Simulation summary

We ran r²SCAN+rVV10 with HSE06 band edges on Fm-3m CdF2 (110) on Cmcm Ta3N5 (001) and found that its valence band discontinuity ΔE_v (positive if higher in the film) is -2.64 eV and its conduction band discontinuity ΔE_c (positive if higher in the film) is 0.347 eV.